* non-crystalline Ga-Zn oxide of metal composition Ga:Zn = 1:5, Zn atom (bonded to 4 O at 1.93 to 2.09 Å), defect-free quenched configuration #4: r²SCAN (remark: such values missed their lab check; a learned potential made the glass) ⁶⁷Zn quadrupole coupling constant (C_Q) 27.0 MHz, asymmetry parameter η of the electric field gradient tensor 0.67
* amorphous In-Zn oxide (In:Zn = 1:5), Zn atom (bonded to 4 O at 1.88 to 2.17 Å) (the higher in coupling of 2 such), defect-free, quenched sample 4: HSE06 on r2SCAN geometries (remark: such values missed their lab check; a learned potential made the glass) ⁶⁷Zn quadrupole coupling constant (C_Q) 41.6 MHz
* amorphous Ga-Zn oxide (Ga:Zn = 1:2), Zn atom (bonded to 4 O; 3.22 Å from the defect) at an O vacancy holding one H (charge +1; as H on metal; the missing O was bonded to 1 Ga and 3 Zn; nearest metals Zn at 1.8 Å, Zn at 1.9 Å, Zn at 2.8 Å, Ga at 3.0 Å and Zn at 3.2 Å): HSE06 on r2SCAN geometries (remark: such values missed their lab check; a learned potential made the glass; includes a lasting rearrangement of the glass) ⁶⁷Zn quadrupole coupling constant (C_Q) -17.0 MHz
* amorphous In-Zn oxide (In:Zn = 1:2), Zn atom (bonded to 4 O at 1.93 to 1.99 Å), defect-free, quenched sample 6: HSE06 on r2SCAN geometries (remark: such values missed their lab check; a learned potential made the glass) ⁶⁷Zn quadrupole coupling constant (C_Q) 17.0 MHz
* amorphous Ga-Zn oxide (Ga:Zn = 2:1), Zn atom (bonded to 4 O and 1 H; to 5 O without the defect; 1.82 Å from the defect) at an O vacancy holding two H (charge 0; as two H on metals; the missing O was bonded to 2 Ga and 1 Zn; nearest metals Ga at 1.7 Å, Ga at 1.9 Å, Zn at 2.0 Å, Zn at 3.0 Å and Ga at 3.1 Å): r²SCAN (remark: such values missed their lab check; a learned potential made the glass) ⁶⁷Zn quadrupole coupling constant (C_Q) 26.6 MHz, asymmetry parameter η of the electric field gradient tensor 0.47
* a-In–Ga–Zn–O with cation ratio In:Ga:Zn = 1:3:6, Zn atom (bonded to 4 O at 1.91 to 2.01 Å), defect-free quenched configuration #8: r²SCAN (remark: such values missed their lab check; a learned potential made the glass; the sign means little, as η is near 1) ⁶⁷Zn quadrupole coupling constant (C_Q) -21.2 MHz, asymmetry parameter η of the electric field gradient tensor 0.92
* a-In–Ga–Zn–O with cation ratio In:Ga:Zn = 2:1:3, Zn atom (bonded to 4 O; 3.64 Å from the defect) at an O vacancy holding one H (charge -1; as H on metal; the missing O was bonded to 2 In and 2 Zn; nearest metals Zn at 1.7 Å, In at 1.8 Å, Zn at 2.0 Å, In at 2.4 Å and In at 3.5 Å): r²SCAN (remark: such values missed their lab check; a learned potential made the glass; it may ionize in a larger cell; metals trap two of the electrons, and in HSE06 such forms are almost never as stable as charge +1) ⁶⁷Zn quadrupole coupling constant (C_Q) 15.0 MHz, asymmetry parameter η of the electric field gradient tensor 0.44